Computed values

1. Nb2Se3(10-1) (P2_1/m) on a WC(10-10) (P-6m2) substrate: r2SCAN+rVV10 work of separation 0.847 J/m², shortest distance across 2.01 Å, contact potential -0.609 eV
2. Pm-3m TbMg(110) on Cmcm CaPtO3(110): r2SCAN+rVV10 with HSE06 band edges (remark: this method failed a lab check: a barrier's change between two metals on one substrate; 4f levels left out) electron barrier 1.93 eV, hole barrier 1.18 eV
3. YZn(100) (Pm-3m) on a Pd3B(001) (Pnma) substrate, coincidence cell 2: r2SCAN+rVV10 work of separation 3.41 J/m², shortest distance across 2.51 Å, contact potential -1.80 eV
4. junction between Si and Si1−xGex (x = 0.1875) on Si(001): HSE06 + SOC electron barrier from the first layer into the second 0.0546 eV, hole barrier from the first layer into the second -0.197 eV, calculated first layer's gap 1.12 eV, calculated second layer's gap 0.980 eV